formula & symmetry & case & functional & remark & result \\
\hline
Si(111), with one H on each top Si atom, after replacing 7.8 H per nm² by Br & - & 1.15 nm² cell & r2SCAN+rVV10 & - & ⟨q$_{Bader}$⟩, added Br, CN_Si = 1 -0.67 e; mean bonded Br-Si interatomic distance, added Br attached to 1 Si 2.226 angstrom \\
HfZrO$_4$ (HZO) & Pc, no. 7 & Y–H defect pair (Y$_{Hf}$–H$_{i}$), polar orthorhombic phase, Hf and Zr in alternate (001) planes, charge -2, C1 symmetry, local vibrational mode: the 3rd highest of 3 & RPBE at r2SCAN's lattice & - & harmonic vibrational wavenumber 1072 cm-1 \\
inward F diffusion at Rh(111) & - & 1.8 F atoms/nm², from its most stable site on the surface to that 2.15 to 4.3 Å deep & BEEF-vdW on rescaled rev-vdW-DF2 geometries & not checked against measurements; the saddle leads to a state with a displaced host atom & overall activation barrier E$_a$ (not ZPE-corrected) 6.39 eV \\
amorphous mixed oxide of indium, gallium and zinc in the atomic proportions 1:2:1 & - & In atom (bonded to 5 O; 2.65 Å from the defect) at interstitial H (charge -1; as a hydroxyl; nearest metals Zn at 2.3 Å, Zn at 2.4 Å, Ga at 2.5 Å, In at 2.7 Å and In at 3.0 Å) & DFT-r2SCAN & such values missed their lab check, which had only other elements; a learned potential made the glass; metals trap two of the electrons, and in HSE06 such forms are almost never as stable as charge +1; the sign means little, as η is near 1 & ¹¹⁵In NMR quadrupolar coupling parameter C_Q 115 MHz; η$_Q$ 0.99 \\
zinc-blende GaP & F-43m & W on Ga's site, net spin 2 μB at charge +1 and 1 μB at charge 0 & HISS & such values missed their lab check & E$_{em}$ for electron capture at q = +1 (vertical, if radiative) 1.18 eV; vertical defect-to-conduction-band transition energy, initial charge 0 1.37 eV; vertical emission energy for radiative hole capture at charge state 0 1.17 eV; vertical absorption energy for exciting a valence band electron to the defect at charge +1 1.36 eV \\
gas-phase ligand exchange between TiI4 and Al(CH3)3 to form Ti(CH3)I3 and Al(CH3)2I & - & - & PBE0-D3(BJ)//ωB97X-D3(BJ) & not checked against measurements; one step's saddle wasn't found in DFT & TS enthalpy at 298 K relative to separated reactants (singlet pathway, step 1 of 2) -9.3 kJ mol⁻¹ \\
amorphous mixed oxide of indium, gallium and zinc in the atomic proportions 1:3:6 & - & Zn atom (neighbours O at 1.95, 2.00, 2.05 and 2.29 Å; nearest metal Ga at 2.75 Å; 1.85 Å from the defect) at an O vacancy (charge +1; the missing O was bonded to 1 Ga and 3 Zn; nearest metals Ga at 1.8 Å, Zn at 1.9 Å, Zn at 2.1 Å, Zn at 2.6 Å and Ga at 3.1 Å) & LAK on r2SCAN geometries & a learned potential made the glass; this form is never the stable one in HSE06 & N$_s$↑ − N$_s$↓ in the atom's PAW sphere 0.052 electrons; on-site p spin magnetisation within the PAW radius 0.046 electrons; local d spin magnetization in the PAW sphere 0.005 electrons \\
amorphous Ga-Zn oxide (Ga:Zn = 1:2) & - & O atom (bonded to 2 Ga and 2 Zn; 2.95 Å from the defect) at an O vacancy holding one H (charge -1; as H on metal; the missing O was bonded to 2 Ga and 2 Zn; nearest metals Ga at 1.8 Å, Zn at 2.6 Å, Zn at 2.8 Å, Zn at 3.3 Å and Zn at 3.4 Å) & DFT-r2SCAN & not checked against measurements; a learned potential made the glass; metals trap two of the electrons, and in HSE06 such forms are almost never as stable as charge +1; includes a lasting rearrangement of the glass; without the cell's charged background, about 0.2 eV higher per unit of positive charge; with the core hole its sign may differ & initial-state O 1s binding energy relative to the average for oxygen in the defect-free film 0.67 eV; initial-state chemical shift of the O 1s XPS binding energy from the same atom's defect-free value -0.21 eV \\
single Au atom on pristine α-Al$_2$O$_3$(0001) & - & no reaction with the surface & HSE06+D3(BJ)//r2SCAN+rVV10 & the same calculation in r2SCAN+rVV10 missed its lab check & energy released on adsorbing a free atom from vacuum (positive if exothermic) 0.96 eV \\
Al$_3$Nb (niobium trialuminide) & I4/mmm, no. 139 & Ti on the Nb site, D0_22 structure & DFT-r2SCAN & - & relaxation volume V$_{rel}$ calculated with a supercell of 256 lattice sites -0.3 Å^3; shortest defect–Al distance 2.69 angstrom; net atomic charge of the Ti defect atom from Bader analysis 0.82 e \\
amorphous mixed oxide of indium, gallium and zinc in the atomic proportions 2:1:1 & - & In atom (bonded to 5 O; to 6 O without the defect; 2.46 Å from the defect) at an O vacancy holding one H (charge -1; as H on metal; the missing O was bonded to 2 In and 2 Zn; nearest metals Zn at 1.5 Å, Zn at 2.1 Å, In at 2.5 Å, In at 2.5 Å and In at 2.9 Å) & LAK on r2SCAN geometries & such values missed their lab check, which had only other elements; a learned potential made the glass; it may ionize in a larger cell; metals trap two of the electrons, and in HSE06 such forms are almost never as stable as charge +1; includes a lasting rearrangement of the glass & ¹¹⁵In NMR quadrupolar coupling parameter C_Q 230 MHz \\
amorphous phase of InGaZnO$_4$ (270 K/ps quench) & - & In atom (neighbours O at 2.05, 2.10, 2.10, 2.18 and 2.35 Å; H at 2.30 Å; nearest metal Zn at 3.15 Å; 2.3 Å from the defect) at interstitial H (charge 0; as H on metal; nearest metals Zn at 1.8 Å, Zn at 2.0 Å, In at 2.3 Å, Ga at 2.7 Å and Ga at 3.1 Å) & DFT-r2SCAN & a learned potential made the glass; this form is never the stable one in HSE06 & N$_s$↑ − N$_s$↓ in the atom's PAW sphere -0.004 electrons; on-site p spin magnetisation within the PAW radius -0.004 electrons; local d spin magnetization in the PAW sphere 0.001 electrons \\
single Ti adatom on bare W-terminated WC(0001) & - & no reaction with the surface & r2SCAN+rVV10 & this method missed its lab check & energy released on adsorbing a free atom from vacuum (positive if exothermic) 4.69 eV \\
bare TiN(100) & - & F atom (bonded to Ti of the surface; one of 3 alike) of reacted NF3 (split into N (on N and Ti) and 3 × F (on Ti)), coverage 0.86 per nm² & RPBE ΔSCF on r2SCAN+rVV10 geometries & not checked against measurements; other products may be lower & BE(F 1s) + Φ(adsorbate-free surface) − BE(F 1s, F bonded to N in NF$_3$ gas) -8.07 eV \\
bare Ru(0001) slab & - & surface Ru atom (bonded to H and 9 Ru; level with the adsorbate-free surface's top heavy atom) beside intact adsorbed AlEt3, surface coverage 0.99 nm⁻² & PBEsol ΔSCF on r2SCAN+rVV10 geometries & its lab check passed, but had no case like this; partly dissociated, with a bond stretched by over 18% & Ru 3d5/2 core-level binding energy (CLBE, Fermi-level reference, aligned to one measured peak) 279.71 eV; ruthenium 3d5/2 core-electron binding energy shift (ΔCEBE) from the same level in the substrate -0.28 eV \\
InNbS2 & P-6m2 & r2SCAN structure & DFT-PBEsol & - & G/A (ballistic) across (0001) 0.214 ×10¹⁵ S/m²; G/A (ballistic) across (10$\bar{1}$0) 0.303 ×10¹⁵ S/m²; G/A (ballistic) across (11$\bar{2}$0) 0.298 ×10¹⁵ S/m²; G/A (ballistic) across (10$\bar{1}$1) 0.305 ×10¹⁵ S/m² \\
an extra Y atom in organosilicate glass (SiCOH) with two methyl groups to three Si & - & charge 0, mean over cells' lowest sites & HSE06 on r2SCAN geometries & not checked against measurements; the glass is a bond-switching model & insertion energy relative to an isolated Y atom -2.66 eV \\
β-Si$_3$N$_4$(0001) with 6.0 NH$_2$/nm² and 6.0 NH/nm² & - & band of the scissor of CH2 bonded to C and N (mixed with the antisymmetric deformation of CH3 bonded to N; 2 modes per cell) at the reacting site after the step N-H* + Hf(NEtMe)4 → N-Hf(NEtMe)3* + HNEtMe, cell area 1.5 nm² & r2SCAN+rVV10 & not checked against measurements; the product may have lower forms & integrated IR absorption intensity per cell, polarised along the surface normal 0.7 km/mol \\
bare CoSi$_2$(111) slab whose topmost trilayer is Si–Co–Si & - & surface Co atom (bonded to 7 Si, and to C of the adsorbate; 0.5 Å below the adsorbate-free surface's top heavy atom) beside reacted CF2 (split into CF (on Co and Si) and F (on Si)), surface coverage 0.91 nm⁻² & r2SCAN ΔSCF on r2SCAN+rVV10 geometries & its lab check passed, but had no case like this; its calibration, in a metal, may not carry over; other products may be lower & Co 2p3/2 core-level binding energy (CLBE, Fermi-level reference, aligned to one measured peak) 778.32 eV \\
F2 adsorbed on a free monolayer of h-BN & - & coverage 0.74 per nm², intact & HSE06-D3//r2SCAN+rVV10 & not checked against measurements; at best metastable, as a reacted form is lower in r2SCAN+rVV10 & ΔE$_{ads}$ (negative means binding) 0.09 eV \\
aqueous cleavage of the Si-H bond of Si(OSiH3)3-H (a cluster model of silicon's native oxide) by water (helped by HF) & - & extra explicit waters: 3, etchant: 1 M, mechanism: associative, path: alternative to the lowest found & LC-ωPBE-D3(BJ)/SMD//B3LYP-D4 & this method missed its lab check & Δ‡G at 25 °C (greatest increase from the reactants or any preceding local minimum) 132.9 kJ mol⁻¹ \\
gaseous 1,3-cyclohexadiene (chd) & - & C atom (bonded to 2 H and 2 C; one of 2 alike), free molecule & HSE06 ΔSCF on r2SCAN+rVV10 geometries & - & C 1s binding energy (referenced to the vacuum level, calibrated to one measured line) 290.72 eV; C 1s core-level shift with respect to C bound to 4 H atoms in gaseous CH$_4$ -0.12 eV \\
aqueous reaction of H$_3$PO$_4$ with Si(OH)$_3$–NH$_2$ (a molecular model of silicon nitride) to cleave the Si–N linkage & - & associative pathway, 2 additional explicit waters, etchant concentration 1 mol/L & ωB97M-V/SMD//B3LYP-D4 & this method missed its lab check; ωB97M-V's Si-N barriers are far below those from measured etch rates & Δ‡G at 25 °C (greatest increase from the reactants or any preceding local minimum) 29.2 kJ mol⁻¹; per-bond log10 TST rate (rate in s⁻¹) for 1 M etchant at T = 25 °C 7.7 \\
gas-phase reaction NbCl5(thf) → NbCl5 + THF & - & thf: tetrahydrofuran & PBE0-D3(BJ) & - & Nb-O bond length to the leaving ligand in the reactant 2.244 angstrom; total Wiberg-Mayer bond order to the leaving ligand 0.32; inverse compliance constant of the breaking bond 90 N/m; Bader charge of the leaving ligand in the reactant 0.09 e; ΔE$_{elec}$ for dissociation into unrelaxed fragments 140 kJ mol⁻¹ \\
AlMe adsorbed on α-cristobalite SiO2(101) with 4.9 single silanols per nm² & - & molecular adsorption, coverage 0.61 nm⁻² & r2SCAN+rVV10 & - & net Bader charge of the adsorbate 0.27 e; vacuum level shift upon adsorption 0.19 eV \\
amorphous mixed oxide of indium, gallium and zinc in the atomic proportions 2:1:2 & - & In atom (neighbours O at 2.09, 2.14 and 2.15 Å; nearest metal Ga at 2.95 Å; 1.79 Å from the defect) with the most spin in its sphere at an O vacancy holding one H (charge 0; as H on metal; the missing O was bonded to 2 In and 1 Ga; nearest metals Ga at 1.6 Å, In at 1.8 Å, In at 3.2 Å, Ga at 3.2 Å and Zn at 3.5 Å) & HSE06 on r2SCAN geometries & a learned potential made the glass; this form is never the stable one in HSE06 & N$_s$↑ − N$_s$↓ in the atom's PAW sphere 0.197 electrons; on-site p spin magnetisation within the PAW radius 0.095 electrons; local d spin magnetization in the PAW sphere 0.003 electrons \\
4H-silicon carbide & P6$_3$mc, no. 186 & missing Si atom, most stable configuration of each charge state & DFT-HSE06 & the spin is unsure; not checked against measurements & (0/-) charge transition level above the VBM 1.28 eV; dε(0/-1)/dP, referenced to the VBM -7 meV/GPa; shift per unit pressure of the (0/-1) trap depth measured from the conduction band edge, E$_C$ − E$_T$ 10 meV/GPa \\
gaseous Si(NMe2)2 & - & - & ωB97M-V//PBE0-D3(BJ) & - & ground-state 2S+1 1 \\
one Bi atom on free-standing monolayer 1H-WS2 with a vacancy of one W and all its six S neighbours & - & where it lands & r2SCAN+rVV10 & - & net atomic charge of Bi from Bader analysis -0.27 e; site-projected moment of Bi (Hirshfeld scheme) 0.02 μ_B; M$_{tot}$ 1 μ_B; shortest Bi–W interatomic distance 3.00 angstrom \\
In/Nb-codoped HfO$_2$ in the antipolar Pbca phase, 6.25 cation% In and 6.25 cation% Nb & - & fully relaxed Hf$_{28}$In$_2$Nb$_2$O$_{64}$ supercell, one special quasi-random structure & r2SCAN+rVV10 & - & ECN of O 3.4; mean bond length around O 2.128 angstrom \\
monoclinic HfO2 & P21/c & C on O's site, charge -1, spin 1/2, on the O site with 4 Hf at a mean 2.20 Å, about C1 symmetry, nucleus: O with 4 Hf at 2.12 to 2.29 Å, 2.68 Å from the atom with the most spin & DD-PBE0 on HSE06 geometries & this charge is never the stable one & isotropic ¹⁷O HFCC -17.9 MHz; ¹⁷O axial hyperfine parameter b with A∥ = a + 2b -5.37 MHz; nuclear quadrupole coupling constant of ¹⁷O -0.76 MHz; N↑ − N↓ in the atom's Voronoi cell 0.035 electrons \\
AlN(000$\bar{1}$)-(2×2)-Al_ad, clean surface & - & reaction H2O(g) → OH* + H* (dissociative adsorption; OH goes to the Al adatom and H to the N rest atom) at an adatom and the nearest rest atom (bare Al and bare N), 1.00 nm² surface cell & ωB97M-V//r2SCAN+rVV10 & not checked against measurements & ΔE$_{ads}$ before reaction (negative if bound) -1.52 eV; reaction energy relative to the separated reactants -3.85 eV \\